DFT results

We ran vdW-DF-C09 on a two-dimensional structure of NbSn₃S₈ (niobium tin sulfide) [P-3m1, #164] (2 layers) and found that its theoretical electronic band gap is 0.00 eV. When NiAsP(010) surface [Pca2₁, #29] (11.1 Å film) is calculated with DFT (r2SCAN), the theoretical electronic band gap is 0.00 eV. When ordered Ta₀.₅Nb₀.₅N(100) surface [Imm2, #44] (7.2 Å film) is calculated with DFT-PBE, the theoretical electronic band gap is 0.00 eV. When beta-TaNO(001) surface [P2₁/c, #14] (7.7 Å film) is calculated with PBE0@PBE, the theoretical electronic band gap is 3.86 eV. When bulk TaNO (P21/c) is measured, the band gap is 2.5 eV (approximate value). We ran r2SCAN+rVV10 on a (001)-oriented film of ThSb (thorium monoantimonide) (about 13 Å thick, with Sn for the outermost Sb) and found that its theoretical electronic band gap is 0.00 eV. We ran DFT (r2SCAN) on ordered ScIn₀.₂₅Ga₀.₂₅Al₀.₅O₃ [R3, #146] and found that its theoretical electronic band gap is 4.34 eV. We ran DFT-PBEsol on ScInO3 [R32] and found that its theoretical electronic band gap is 2.84 eV. We ran revPBE on the (11-20) facet of AuYS₂ (gold yttrium sulfide) [P3m1, #156] (11.0 Å film) (remark: doubtful: the cells may differ in a second way, such as a distortion that only some of them made, so their differences needn't come from the stated change) and found that its theoretical electronic band gap is 0.74 eV. When ordered Ge₀.₅Si₀.₅O₂ [Cmmm, #65] is calculated with HSEsol, the theoretical electronic band gap is 4.64 eV. We ran WC on ordered Al₀.₅In₀.₅Sb [P-4m2, #115] and found that its theoretical electronic band gap is 0.50 eV. We ran RPBE on HfSe2 [P21/c] and found that its theoretical electronic band gap is 0.57 eV. In the lab, HfSe2 (P-3m1) shows a band gap of 1.13 eV. We ran HSE06@PBE on the (100) facet of Ga₂AlSb₃ (gallium aluminum antimonide) [Imm2, #44] (4.4 Å film) and found that its theoretical electronic band gap is 1.68 eV. We ran DFT-PBE on K2RbAu3Sb2 [R3m] and found that its theoretical electronic band gap is 1.03 eV. When MnFeCo₂B₂ (manganese iron cobalt boride) [Fmm2, #42] is calculated with DFT-PBE, the theoretical electronic band gap is 0.00 eV. We ran DFT (LDA) on the (100) facet of GaAl₂P₃ (gallium aluminum phosphide) [I-4m2, #119] (7.8 Å film) and found that its theoretical electronic band gap is 1.29 eV. We ran hybrid DFT (HSE06) on the (11-20) facet of InGaAlAs₃ (indium gallium aluminum arsenide) [P3m1, #156] (6.2 Å film) and found that its theoretical electronic band gap is 1.01 eV.